Calculated properties

Formula; Symmetry; Method; Electron density of states mass [m_e]; Effective density of conduction states at 300 K [per cm³]; Distance to the next conduction band [eV]; Hole mass [m_e]; Hole density of states mass [m_e]; Effective density of valence states at 300 K [per cm³]
cubic silver vanadium oxide Ag3VO4; P-43n; r2SCAN; 1.4; 4.1e+19; 0.52; 1.7; 3.4; 1.6e+20